First-principles data

[r²SCAN] epsilon-Cu₃Sn (Pmmn, no. 59): Drude plasma frequency = 7.5 eV, rms Fermi velocity = 1.10 ×10⁶ m/s, logarithmic average phonon frequency ω_log = 12 meV, root-mean-square phonon energy ħω_2 weighted by electron–phonon coupling = 15 meV, electron-phonon coupling constant λ times mean square phonon energy = 61 meV², phonon energy ħω where cumulative λ(ω) reaches λ/2 = 13 meV